First-principles data

| crystal | space group | system | theory | remark | result |
|---|---|---|---|---|---|
| cubic scandium oxide | - | point defect F_O, spin magnetic moments of 0 and 1 μB in charge states +1 and 0, respectively | r²SCAN | such barriers missed their lab check, and real ones can be far lower | height of the crossing point above the initial-state minimum in the configuration coordinate diagram, hole capture at q = 0 2.19 eV |
| cubic BN (boron nitride) | F-43m, no. 216 | point defect B_N, spin magnetic moments of 1 and 2 μB in charge states +1 and 0, respectively | HSE06 | the spin is unsure; from an extrapolated curve; such barriers missed their lab check, and real ones can be far lower | electron capture barrier E_b (classical, CCD, initial charge state q = +1) 2.26 eV |
| HfZrO4 (HZO) | Pc, no. 7 | H_i-W_Hf, net magnetization 1 μB (q = -2), 0 μB (q = -3), metastable geometry for q = -3 | HSE06 | such barriers missed their lab check, and real ones can be far lower | electron capture barrier E_b (classical, CCD, initial charge state q = -2) 0.06 eV; activation barrier for capture of an electron at charge -2, Marcus model 0.06 eV |
| orthorhombic Si2N2O (disilicon dinitride oxide) | Cmc21, no. 36 | point defect P_Si, spin magnetic moments of 1 and 0 μB in charge states 0 and -1, respectively | DD-r²SCAN | one charge is never the lowest (negative U); it has rearranged away from the named sites; one vibration describes it poorly; from an extrapolated curve; such barriers missed their lab check, and real ones can be far lower | height of the crossing point above the initial-state minimum in the configuration coordinate diagram, hole capture at q = -1 1.70 eV |
| monoclinic zirconia | - | point defect Se_O, at the O site with 4 Zr neighbors (average distance 2.21 Å), spin moment 0 μB in the +4 charge state and 1 μB in the +3 charge state, with the +3 charge state in a metastable structure | r²SCAN | it has rearranged away from the named sites; one charge is never the lowest (negative U); the carrier changes its orbital on the way; the host also self-traps holes; such barriers missed their lab check, and real ones can be far lower | height of the crossing point above the initial-state minimum in the configuration coordinate diagram, hole capture at q = +3 0.00 eV; Marcus-theory energy barrier to hole capture, initial charge +3 0.00 eV |
| wurtzite GaN | P63mc | Fe on Ga's site next to interstitial N, net spin 3 μB at charge +1 and 4 μB at charge 0, in a metastable form at charge +1 | HSE06 | may be a broken-symmetry spin state; such barriers missed their lab check, and real ones can be far lower | electron capture barrier E_b (classical, CCD, initial charge state q = +1) 0.46 eV; activation barrier for capture of an electron at charge +1, Marcus model 0.37 eV; height of the crossing point above the initial-state minimum in the configuration coordinate diagram, hole capture at q = 0 0.39 eV; Marcus-theory energy barrier to hole capture, initial charge 0 0.31 eV |
| monoclinic hafnium oxide | - | Li_i-Sr_Hf, spin magnetic moments of 1 and 0 μB in charge states +2 and +1, respectively | DD-r²SCAN | the host also self-traps holes; from an extrapolated curve; such barriers missed their lab check, and real ones can be far lower | height of the crossing point above the initial-state minimum in the configuration coordinate diagram, hole capture at q = +1 0.04 eV; Marcus-theory energy barrier to hole capture, initial charge +1 0.05 eV |
| MgO | Fm-3m | Na on Mg's site, net spin 1 μB at charge 0 and 0 μB at charge -1 | HSE06 | from an extrapolated curve; such barriers missed their lab check, and real ones can be far lower | height of the crossing point above the initial-state minimum in the configuration coordinate diagram, hole capture at q = -1 0.10 eV; Marcus-theory energy barrier to hole capture, initial charge -1 0.12 eV |
| wurtzite aluminum nitride | P63mc, no. 186 | H_i-Sc_Al, net magnetization 0 μB (q = +1), 1 μB (q = 0), metastable geometry for q = +1 | HSE06 | one charge is never the lowest (negative U); the carrier moves to other atoms on the way, and a lower barrier may exist; one vibration describes it poorly; such barriers missed their lab check, and real ones can be far lower | electron capture barrier E_b (classical, CCD, initial charge state q = +1) 0.10 eV |
| α-alumina | R-3c, no. 167 | V_O-V_O, spin magnetic moments of 1 and 0 μB in charge states +3 and +2, respectively | r²SCAN | one charge is never the lowest (negative U); a lower electronic state was found; the pair isn't bound at some charges; such barriers missed their lab check, and real ones can be far lower | height of the crossing point above the initial-state minimum in the configuration coordinate diagram, hole capture at q = +2 0.08 eV; Marcus-theory energy barrier to hole capture, initial charge +2 0.07 eV |
| zincblende gallium arsenide | F-43m, no. 216 | point defect Ru_i, spin magnetic moments of 1 and 2 μB in charge states +1 and 0, respectively | r²SCAN | the carrier changes its orbital on the way; such barriers missed their lab check, and real ones can be far lower | electron capture barrier E_b (classical, CCD, initial charge state q = +1) 0.42 eV; activation barrier for capture of an electron at charge +1, Marcus model 0.33 eV; Marcus-theory energy barrier to hole capture, initial charge 0 0.08 eV |
| zincblende gallium phosphide | F-43m, no. 216 | point defect Ga_i, spin magnetic moments of 0 and 1 μB in charge states +1 and 0, respectively | HISS | one charge is never the lowest (negative U); one vibration describes it poorly; from an extrapolated curve; such barriers missed their lab check, and real ones can be far lower | electron capture barrier E_b (classical, CCD, initial charge state q = +1) 0.25 eV; activation barrier for capture of an electron at charge +1, Marcus model 0.13 eV |